We ran hybrid DFT (HSE06) on RbCdYBr3Cl3 (P1) and found that its highest Γ-point phonon frequency of the simulation cell is 253.8 cm^-1 and its ΔH_mix relative to RbCdYBr6 (P312) and RbCdYCl6 (P312) is -0.552 meV per atom.
We ran SevenNet-l3i5 (machine-learned potential) on Zr2VMn (R-3m) (at the lattice parameters of Zr2VW) and found that its highest Γ-point phonon frequency of the simulation cell is 164.9 cm^-1.
When Zr2VCrGe2 (Immm) is calculated with SevenNet-0 (machine-learned potential), the highest Γ-point phonon frequency of the simulation cell is 304.5 cm^-1.
When K2CaCdBi2 (P-4m2) is calculated with hybrid DFT (HSE06), the highest Γ-point phonon frequency of the simulation cell is 193.8 cm^-1.